Calculations on SiN adspecies on the Al termination of CuAl2(001) (theta phase) with optB88-vdW//rev-vdW-DF2 (remark: the same calculation in rev-vdW-DF2 missed its lab check) yield a formation energy relative to NH3(g), SiH4(g) and H2(g) of -0.34 eV.
Calculations on the reaction B-C + H2 → B-H + H-C of one molecule with one B-C bond in a-SiBCN (8 at.% H, Si28B24N54C8H10 supercell) (at one 1.55 Å bond picked as typical, with the attacked B bonded to 2 N and 1 C, and the leaving C to 2 B and 2 Si at angles of 99°, 111° and 118° to the bond) with transition-state theory on r2SCAN+rVV10 (remark: not checked against measurements; the glass is a bond-switching model; other bonds change too; no tunnelling or back reaction) yield a pre-exponential factor including the ZPE term at 25 °C (log10 of the value in s⁻¹) of 10.9, a pre-exponential factor including the ZPE term at 400 °C (log10 of the value in s⁻¹) of 11.1 and a pre-exponential factor including the ZPE term at 900 °C (log10 of the value in s⁻¹) of 11.0.
Calculations on the reaction OH(surface) + 1/2 F2(g) → F(surface) + 1/2 O2(g) + 1/2 H2(g) on InGaZnO4 (amorphous, OH-terminated, rearranged) with F substituted for OH at an areal density of 5.2 nm⁻² (1.16 nm² cell) with RPBE//r2SCAN+rVV10 (remark: not checked against measurements; one patch of a glass that a learned potential made) yield an average reaction energy from zero to this coverage of -0.61 eV.
With ωB97X-D3(BJ), we obtain for gaseous Cu(CO)3 (name: tricarbonylcopper) a Hirshfeld charge of the copper atom of 0.33 e, a Hirshfeld charge on each CO ligand of -0.11 e, a Hirshfeld Nα − Nβ for the Cu atom of 0.23 and a Hirshfeld spin per CO of 0.26.
Calculations on Si–Si oxidation in Si(SiH3)3–SiH3 (Si cluster model) by CH3COOOH(aq) (3 further explicit waters, etchant at 1 mol/L, one-step oxidation) with ωB97M-V/C-PCM//B3LYP-D4 (remark: this method missed its lab check; the change with temperature is unreliable) yield a log10(k_Eyring/s⁻¹) per bond at 80 °C with 1 mol/L etchant of -7.5.
Calculations on F-covered CoSi2(110) surface with Co/Si termination (atomic F adlayer) (1.21 nm² cell) with harmonic free energies on RPBE//rev-vdW-DF2 (remark: not checked against measurements; rough, and ignores reactions; a lower bound, as no denser layer was counted) yield a θeq(200 °C, 10 Pa F2) of 16.5 per nm², a θeq(300 °C, 10 Pa F2) of 16.5 per nm² and a θeq(400 °C, 10 Pa F2) of 16.5 per nm².
With r2SCAN ΔSCF on r2SCAN+rVV10 geometries, we obtain for a C atom (in C4H11NSi; bonded to 3 H and C; C-C 1.52 Å) of reacted SiH3(NEt2) (split into C4H11NSi (on Al and Ru) and 2 × H (on Ru)) on bare RuAl(110) (coverage 1.00 per nm²) (remark: not checked against measurements; other products may be lower; the hole is probably overscreened in this small cell; a charge-transfer final state, so the main line may lie higher) a core-level C 1s binding-energy shift (relative to C bonded to 3 H and C in gaseous SiH3(NEt2), after adding the adsorbate-free surface's work function) of -0.45 eV and a final-state (screening) part of the C 1s shift (relative to C bonded to 3 H and C in gaseous SiH3(NEt2), after adding the adsorbate-free surface's work function) of -1.49 eV.
Calculations on the gas-phase reaction HfCl3(NHMe) → HfCl3 + NHMe with PBE0-D3(BJ) yield a r(Hf-N), leaving ligand, reactant geometry of 1.973 Å, a cumulative Wiberg-Mayer bond order of the leaving ligand to the remaining fragment of 1.15, a relaxed force constant (1/compliance constant) of the scissile bond of 379 N/m, a Q_Bader(L), L = leaving ligand, reactant geometry of -0.50 e and an electronic dissociation energy to unrelaxed fragments of 445 kJ mol⁻¹.
With r2SCAN + Boltzmann transport with a constant mean free path, we obtain for Mo2TaB2 (No. 127) (r2SCAN structure) (remark: not checked against measurements) a transverse orbital magnetoresistance Δρ/ρ at Bλ = 100 T nm (averaged over three axes) of 1.6 %, a transverse orbital magnetoresistance Δρ/ρ at Bλ = 1000 T nm (averaged over three axes) of 30 %, an orbital Δρ/ρ (B ∥ I, three-axis average, Bℓ = 100 T nm) of 0.80 % and an orbital Δρ/ρ (B ∥ I, three-axis average, Bℓ = 1000 T nm) of 14 %.
Calculations on zinc blende GaN with Zn on 16.7% of the cation sites and Zr on 16.7% of the cation sites (stress-free, one quasi-random Ga32Zn8Zr8N48 cell) with DFT (r2SCAN) (remark: not checked against measurements) yield an a-axis lattice parameter of 4.597 Å.
With r2SCAN ΔSCF on r2SCAN+rVV10 geometries, we obtain for a surface O atom (bonded to 3 Hf, and to Si of the adsorbate; 1.2 Å below the adsorbate-free surface's top heavy atom) beside intact adsorbed SiF4 on hydroxylated monoclinic HfO2(-111), with 2.3 terminal OH and 2.3 bridging OH per nm² (coverage 0.76 per nm²) (remark: its lab check passed, but had no case like this) a BE(O 1s) relative to E_vac of the surface prior to adsorption (single-line experimental calibration) of 535.79 eV, a binding energy offset of the oxygen 1s photoemission peak from the substrate's own peak of 0.58 eV, an initial-state term of ΔEB(O 1s) relative to the substrate line of 0.02 eV and an O 1s final-state shift vs. the substrate line of 0.56 eV.
Calculations on a free-standing brookite TiO2(100) slab with 3 cation layers (indexed on a 9.2 × 5.4 × 5.1 Å cell, bare) with HSE06 on r2SCAN+rVV10 geometries (remark: this method missed its lab check; the k-mesh can miss a band edge) yield an ionisation potential from the bulk valence band maximum at the higher-vacuum-level face of 8.96 eV and an ionization energy from the bulk VBM at the surface with the lower vacuum level of 8.78 eV.